Simulation summary

Task: estimate the HSE06 on r2SCAN geometries result for interstitial Na at the C core of the basal 90° Shockley partial in hexagonal silicon carbide (SiC) in P63mc, No. 186 (4H polytype, Burgers vector 1/3⟨1-100⟩, line along ⟨11-20⟩, glide plane (0001), core structure: glide set, with the double-period reconstruction, one defect per 12.3 Å of line) (remark: the same calculation in r2SCAN missed its lab check in Si).
Answer: dislocation binding energy for a Fermi level 0.49 eV above the valence band maximum, positive if attractive 2.01 eV and dislocation binding energy for a Fermi level 2.91 eV above the valence band maximum, positive if attractive 4.23 eV